Simulation summary

r2SCAN on r2SCAN+rVV10 geometries run on bare monoclinic HfO2(001), C atom (in C4H13N2Si; bonded to 3 H and N; one of 4 alike) of reacted SiH(NMe2)3 (split into C4H13N2Si (on Hf and O) and C2H6N (on Hf)), coverage 0.95 per nm² (remark: the surface is metastable, as it has a lower form; other products may be lower) finished: Bader effective charge of carbon in the ground state = 0.48 e, Bader charge on C in the core-hole state, including the charge of the hole = -0.75 e, ΔN_Bader of the adsorbate (core-hole state minus ground state, overestimates charge transfer) = 0.14, range of initial-state C 1s core-level shifts among like atoms (max − min) = 0.46 eV
r²SCAN run on ZnSe (F-43m) with N replacing 3.12% of the Se atoms (6.9×10²⁰ cm⁻³), periodic array of neutral dopants, at the undoped r2SCAN lattice, no spin-orbit coupling (remark: not checked against measurements) finished: Fermi velocity relative to that of the undoped band, corrected for supercell zone folding = 0.95, spectral weight retained by the unfolded band at EF = 95 %, fraction of the band's weight on nitrogen at the Fermi surface = 2.7 %, fraction of the band on the replaced host atom prior to doping, at the Fermi surface = 2.4 %
HSE06 on r2SCAN geometries run on amorphous InGaZnO4 of low density (5.24 g/cm³), O vacancy holding one H (charge 0; as H on metal; the missing O was bonded to 2 In and 1 Ga; nearest metals Ga at 2.0 Å, In at 2.3 Å, In at 2.9 Å, Ga at 3.0 Å and In at 3.5 Å) (remark: not checked against measurements; a learned potential made the glass; it may ionize in a larger cell; this form is never the stable one in HSE06) finished: overall ESR hyperfine broadening from In, Ga and H nuclei (standard deviation σ) = 521.6 mT, overall ESR hyperfine broadening from In, Ga and H nuclei (standard deviation σ, single dominant nucleus excluded) = 41.7 mT, spin participation ratio (as a fraction of a cell of about 170 atoms) = 0.030
HSE06-D3(BJ)//r2SCAN+rVV10 run on β-Si3N4(0001) with NH2 at 6.0 × 10¹⁴ cm⁻² and NH at 6.0 × 10¹⁴ cm⁻², reaction N-H* + N-Mg(C5H5)* → (N)2Mg* + CpH (later ligand exchange; following N-H* + MgCp2 → N-Mg(C5H5)* + CpH; the grafted Mg is bonded to one N and two NH2 of the surface), 1.50 nm² cell finished: theoretical thin-slab band gap including surface states before the reaction = 4.27 eV, highest occupied level of the slab relative to the vacuum level before the reaction = -5.45 eV, lowest unoccupied energy level of the starting slab with respect to vacuum = -1.18 eV, theoretical band gap of the thin slab at the transition state (surface states included) = 3.70 eV, theoretical E_LUMO − E_HOMO of the thin slab after the step (surface states counted, any volatile product removed) = 3.63 eV, vacuum-referenced highest occupied level of the reacted slab once any volatile product has desorbed = -4.53 eV
r²SCAN run on 2H-aluminum nitride, Li_Al, net spin 1 μB at charge -1 and 0 μB at charge -2 (remark: such energies were too low in their lab check) finished: vertical optical emission energy, conduction band to defect, charge -1 before capture = 2.84 eV, vertical photoionization energy for electron emission from charge state -2 = 4.07 eV, photon energy of vertical emission on hole capture at charge -2, if radiative = 0.83 eV, vertical hole photoionization energy of the defect in charge state -1 = 2.07 eV
ωB97X-D3(BJ) run on gas-phase oxidative-addition pathway from IrH(PF3)3 + SiH2Cl2 to IrH2(SiHCl2)(PF3)3 finished: ΔS_rxn at 298 K and 1 bar = -194.5 J/(mol K), ZPE correction to ΔH_rxn = 7.2 kJ mol⁻¹
G0W0@ωB97X-D3(BJ)//ωB97X-D3(BJ) run on gaseous TaCl4(NiPr2), name: tetrachloro(diisopropylamido)tantalum (remark: not checked against measurements) finished: binding energy of occupied level 13 counted down from the HOMO, degenerate levels counted once = 13.5 eV, binding energy of occupied level 14 counted down from the HOMO, degenerate levels counted once = 13.5 eV, binding energy of occupied level 15 counted down from the HOMO, degenerate levels counted once = 13.9 eV, binding energy of occupied level 16 counted down from the HOMO, degenerate levels counted once = 14.2 eV, binding energy of occupied level 17 counted down from the HOMO, degenerate levels counted once = 14.3 eV, binding energy of occupied level 18 counted down from the HOMO, degenerate levels counted once = 14.9 eV
r²SCAN run on amorphous 3:2:1 indium-gallium-zinc oxide, O atom (bonded to 1 Ga and 2 Zn; 3.78 Å from the defect) at an O vacancy holding one H (charge -1; as H on metal; the missing O was bonded to 2 In and 1 Ga; nearest metals In at 1.9 Å, In at 2.1 Å, Ga at 2.4 Å, Ga at 3.3 Å and Ga at 3.4 Å) (remark: not checked against measurements; a learned potential made the glass; it may ionize in a larger cell; metals trap two of the electrons, and in HSE06 such forms are almost never as stable as charge +1; without the cell's charged background, about 0.2 eV higher per unit of positive charge; with the core hole its sign may differ) finished: initial-state contribution to the O 1s binding energy shift from the average over O atoms in the defect-free film = -0.29 eV, O 1s binding energy shift in the initial-state approximation, relative to the same atom without the defect = -0.09 eV
r2SCAN+rVV10 run on polar orthorhombic (Pca21) ZrO2 with Ce on 6.25% of the cation sites, (001) film at +2% biaxial strain, one quasi-random Zr30Ce2O64 cell, uniform polarization reversal with the polar and spacer layers swapping roles (remark: not checked against measurements; the band's highest image may be no saddle) finished: polarization reversal barrier = 30.9 meV per formula unit
RPBE//rev-vdW-DF2 run on AlH(CH3)Cl* dissociating to AlHCl* + CH3* on Al/Cu-terminated η2 CuAl(001) in the b < c < a axis convention (remark: this method puts whole depositions too far uphill) finished: reaction energy E_rxn, non-interacting separate adsorbates = 0.07 eV
r2SCAN+rVV10 run on Ge(110) terminated with 1 ML H (one per top Ge atom) and loaded with 0.7 HCl/nm², reaction HCl(g) → HCl(surface, split or whole), 1.36 nm² cell (remark: this method missed its lab check on metals; a rebuilt layer, which a real surface needn't reach) finished: cumulative average reaction energy up to this coverage, starting from zero = -0.17 eV
LAK on r2SCAN geometries run on amorphous indium-zinc oxide (1:5 In:Zn), O atom (bonded to 3 In and 1 Zn; 3.67 Å from the defect) at an O vacancy holding one H (charge -1; as H on metal; the missing O was bonded to 1 In and 3 Zn; nearest metals Zn at 1.8 Å, Zn at 2.0 Å, Zn at 2.2 Å, In at 2.7 Å and Zn at 3.0 Å) (remark: such values missed their lab check; a learned potential made the glass; it may ionize in a larger cell; metals trap two of the electrons, and in HSE06 such forms are almost never as stable as charge +1; includes a lasting rearrangement of the glass) finished: ¹⁷O quadrupole coupling constant (C_Q) = -2.12 MHz
RPBE//r2SCAN+rVV10 run on (110) NiF2, reaction Ni* + pyridine(g) → Ni(py)* (py = pyridine) at a top Ni atom (originally bonded to 5 F), 1.20 nm² cell (remark: not checked against measurements) finished: reaction energy ΔE for taking up the ligand = -0.95 eV
r²SCAN run on substitutional Mg on the Sc site at the Σ5 (310)[001] symmetric tilt grain boundary in L1₂-ordered Al3Sc, substituting for Sc 3.7 Å from the boundary plane, one solute atom per 1.06 nm² (remark: not checked against measurements) finished: E_seg vs. substitutional solute in bulk Al3Sc (E_seg < 0: segregation favored) = -0.23 eV
HSE06 run on 4H-SiC (space group P63mc), C on Si's site next to Si on C's site, 4H polytype, charge +1, spin 1/2, on the hexagonal site of C and the quasi-cubic site of Si, about Cs symmetry, nucleus: Si with 3 C at 1.85 to 1.87 Å and 1 Si at 2.26 Å, 2.26 Å from the atom with the most spin, mean of 2 alike finished: spin density integrated over the atom's Voronoi cell = 0.100 electrons, s-projected spin magnetization within the atom's PAW sphere = 0.002 electrons, l = 1 component of the spin population in the atom's PAW sphere = 0.046 electrons, d-orbital spin population in the atom's PAW sphere = 0.013 electrons
HSE06 run on H-decorated V_O near the interface of SiO2 on Si0.75Ge0.25(001) strained to match Si, 1.8 Å into the amorphous SiO2 from interface 1 (remark: one site in one model; not checked against measurements) finished: binding energy (BE) relative to gas-phase atomic H (EF − E_VBM = 0 in Si0.75Ge0.25, positive means bound) = 2.04 eV